Computed values

1. wurtzite InSb (P63mc), -2% biaxial strain in the (0001) plane: TPSS strain energy E_s 8.254 meV per atom, avg. in-plane stress (+ = tension) -1.803 GPa
2. Al2PAs (R3m), +2.25% biaxial (11-20) strain at constant perpendicular cell length: GFN1-xTB (tight binding) strain energy E_s 10.35 meV per atom, avg. in-plane stress (+ = tension) 3.233 GPa
3. NaMgSb (P4/nmm), -3.6% biaxial (001) strain at constant perpendicular cell length: PBE+D4 (remark: doubtful: the cell isn't fully relaxed) strain energy E_s 46.92 meV per atom, avg. in-plane stress (+ = tension) -3.231 GPa
4. FeCo2Ni3 (P2/m), +1.5% biaxial strain in the (001) plane: EAM (force field) strain energy E_s 5.266 meV per atom, avg. in-plane stress (+ = tension) 4.811 GPa
5. Mg3ZnTe4 (P-43m), -2% biaxial strain in the (111) plane: PET-OMat-S+D3(BJ) (machine-learned potential) strain energy E_s 5.496 meV per atom, avg. in-plane stress (+ = tension) -1.411 GPa
6. IrPtO4 (P-3m1), +1.6% isotropic strain within the (0001) plane: PBE+D3(BJ) (remark: doubtful) strain energy E_s 8.165 meV per atom
7. CrNbN2 (P4/mmm), +1.6% strain applied along the [001] axis: MACE-MPA-0 (machine-learned potential) strain energy E_s 2.952 meV per atom, stress along the uniaxial loading direction (positive for tension) 5.687 GPa
8. hexagonal-diamond Ge (P63/mmc), +1.2% isotropic strain within the (0001) plane: DFT-LDA strain energy E_s 3.429 meV per atom, avg. in-plane stress (+ = tension) 2.088 GPa
9. Sn4S5Se3 (Cm), -1.2% strain applied along the [010] axis: PET-OMat-S (machine-learned potential) strain energy E_s 0.669 meV per atom, stress along the uniaxial loading direction (positive for tension) -0.728 GPa
10. ZrNbN2 (P3m1), [1-100], [0001] shear strain component = +2.25%: GGA-PBE (remark: doubtful: it includes the strain energy of another functional's geometry) strain energy E_s 0.873 meV per atom
11. ScAlN2 (R-3m), +1% biaxial (10-10) strain at constant perpendicular cell length: MACE-MPA-0 (machine-learned potential) strain energy E_s 3.526 meV per atom, avg. in-plane stress (+ = tension) 5.528 GPa
12. quartz (SiO2) (P3221), -4.5% isotropic strain within the (0001) plane: GGA-PBEsol strain energy E_s 15.56 meV per atom, avg. in-plane stress (+ = tension) -4.214 GPa
13. RuV2WO10 (Pmn21), +2% isotropic strain within the (001) plane: GGA-PBE strain energy E_s 5.149 meV per atom, avg. in-plane stress (+ = tension) 2.608 GPa
14. La2YAl3O9 (P-3m1), +1.6% strain along the [11-20] axis, no transverse cell relaxation: SevenNet-l3i5 (machine-learned potential) strain energy E_s 3.080 meV per atom, stress along the uniaxial loading direction (positive for tension) 5.609 GPa
15. WMo3Se8 (P-6m2), +3% shear strain between [0001] and [11-20]: PBE+D3(BJ) strain energy E_s 1.214 meV per atom, τ_shear 0.638 GPa
16. CuAlCr4S8 (F-43m), +1.5% biaxial (001) strain at constant perpendicular cell length: CHGNet 0.3.0 (machine-learned potential) strain energy E_s 3.761 meV per atom, avg. in-plane stress (+ = tension) 2.247 GPa